InNaRb2As2 (Ibam, no. 72) by the study of doping limits (r2SCAN+rVV10, against HSE06's band edges) => CBM energy minus n-type Fermi-level pinning energy -0.28 eV
Ca8Sr3Ba5Si8 (Pm, no. 6) by the study of doping limits (r2SCAN+rVV10, against HSE06's band edges) => CBM energy minus n-type Fermi-level pinning energy -0.79 eV
titanium nitride fluoride (TiNF) (Pmmn, no. 59) by the study of doping limits (r2SCAN+rVV10, against HSE06's band edges) => CBM energy minus n-type Fermi-level pinning energy -0.08 eV, lowest Fermi level attainable by p-type doping, referenced to the VBM 0.89 eV
Ti3Zr3Sr4O16 (C2, no. 5) by the study of doping limits (r2SCAN, against HSE06's band edges) => CBM energy minus n-type Fermi-level pinning energy -0.49 eV
InAlB2O6 (R-3, no. 148) by the study of doping limits (r2SCAN, against HSE06's band edges) => CBM energy minus n-type Fermi-level pinning energy 0.38 eV, lowest Fermi level attainable by p-type doping, referenced to the VBM 0.93 eV
Sn2Zn3Rb2S8 (Cccm, no. 66) by the study of doping limits (r2SCAN, against HSE06's band edges) => CBM energy minus n-type Fermi-level pinning energy 0.96 eV, lowest Fermi level attainable by p-type doping, referenced to the VBM 1.48 eV, lower of the n-type and p-type doping limits 0.96 eV
WCaN2 (P-6m2, no. 187) by the study of doping limits (r2SCAN, against HSE06's band edges) => CBM energy minus n-type Fermi-level pinning energy 0.99 eV, lowest Fermi level attainable by p-type doping, referenced to the VBM -3.19 eV
BiSbS3 (Pnma) by the study of doping limits (r2SCAN+rVV10, against HSE06's band edges) => CBM energy minus n-type Fermi-level pinning energy 0.08 eV, lowest Fermi level attainable by p-type doping, referenced to the VBM 0.49 eV
SnHgAg2Te2S2 (C2, no. 5) by the study of doping limits (r2SCAN+rVV10, against HSE06's band edges) => CBM energy minus n-type Fermi-level pinning energy -0.09 eV, lowest Fermi level attainable by p-type doping, referenced to the VBM 0.20 eV
HgCu2SiSe3S (Cm, no. 8) by the study of doping limits (r2SCAN, against HSE06's band edges) => CBM energy minus n-type Fermi-level pinning energy 0.27 eV, lowest Fermi level attainable by p-type doping, referenced to the VBM 0.10 eV, lower of the n-type and p-type doping limits 0.10 eV
GaMg2NaTe4 (I-4, no. 82) by the study of doping limits (r2SCAN+rVV10, against HSE06's band edges) => CBM energy minus n-type Fermi-level pinning energy 0.72 eV, lowest Fermi level attainable by p-type doping, referenced to the VBM 1.15 eV, lower of the n-type and p-type doping limits 0.72 eV
InCdAsS (R3m, no. 160) by the study of doping limits (r2SCAN+rVV10, against HSE06's band edges) => CBM energy minus n-type Fermi-level pinning energy -0.53 eV
Li5CuSi3O9 (P21) by the study of doping limits (r2SCAN, against HSE06's band edges) => CBM energy minus n-type Fermi-level pinning energy 3.04 eV
boron monoselenide (BSe) (R-3m, no. 166) by the study of doping limits (r2SCAN+rVV10, against HSE06's band edges) => CBM energy minus n-type Fermi-level pinning energy 0.10 eV
GaInN2 (P-4m2, no. 115) by the study of doping limits (r2SCAN, against HSE06's band edges) => CBM energy minus n-type Fermi-level pinning energy -2.30 eV
SnGe9 (P-1, no. 2) by the study of doping limits (r2SCAN+rVV10, against HSE06's band edges) => CBM energy minus n-type Fermi-level pinning energy -0.55 eV, lowest Fermi level attainable by p-type doping, referenced to the VBM -1.60 eV
Cd4MgSe5 (I-4, no. 82) by the study of doping limits (r2SCAN+rVV10, against HSE06's band edges) => CBM energy minus n-type Fermi-level pinning energy -0.67 eV, lowest Fermi level attainable by p-type doping, referenced to the VBM 0.05 eV, lower of the n-type and p-type doping limits -0.67 eV
lanthanum titanium oxynitride (LaTiO2N) (I212121, no. 24) by the study of doping limits (r2SCAN, against HSE06's band edges) => CBM energy minus n-type Fermi-level pinning energy 0.68 eV, lowest Fermi level attainable by p-type doping, referenced to the VBM 1.57 eV
AgCuIn2Te2Se2 (C2) by the study of doping limits (r2SCAN+rVV10, against HSE06's band edges) => CBM energy minus n-type Fermi-level pinning energy 0.09 eV, lowest Fermi level attainable by p-type doping, referenced to the VBM -0.09 eV
AgIn3As2S2 (P-4m2) by the study of doping limits (r2SCAN+rVV10, against HSE06's band edges) => CBM energy minus n-type Fermi-level pinning energy -0.64 eV, lowest Fermi level attainable by p-type doping, referenced to the VBM 0.52 eV